Computed values

Calculations on Nb3W5 [Im-3m] with MACE-MPA-0 (machine-learned potential) yield a ΔE_mix vs. Im-3m Nb and Im-3m W of -50.99 meV per atom, a polycrystalline Poisson's ratio ν (Hill average) of 0.339, a longitudinal wave velocity of the polycrystalline aggregate of 5.497 km/s, a vt (polycrystal) of 2.714 km/s and an elastic Debye temperature θD of 354.4 K.